Simulation summary

GAM gives ZnGa2Se4 (space group Fd-3m, #227) a longitudinal speed of sound in a polycrystal of 3.715 km/s, a transverse speed of sound in a polycrystal of 1.839 km/s and an elastic Debye temperature of 213.0 K.
r2SCAN gives VMo3B4 (space group Pm) a mean distance from V to its 7 nearest neighbours of 2.307 Å and a mean distance from Mo to its 7 nearest neighbours of 2.340 Å.
rev-vdW-DF2 predicts that a sheet of MgGeO3 (space group P21/m, #11) (2 layers thick) has an ionization energy of 8.2 eV.
PET-OMAD-S+D3(BJ) (machine-learned potential) gives the point defect As_{Ga}^0 (site 2 of 4) in ordered GaP0.125As0.875 (space group Fmm2, #42) (32-atom supercell, elemental reference states) a defect formation energy of 1.9 eV.